First-principles data

Co6 Nb1 Ti1 (Fm3̄m) | HSE06 (remark: doubtful: it includes the strain energy of another functional's geometry) | enthalpy of formation: 0.2 eV/atom
Rh1 Ru1 Ti4 (P4/mmm) | OFR2 | enthalpy of formation: -0.6 eV/atom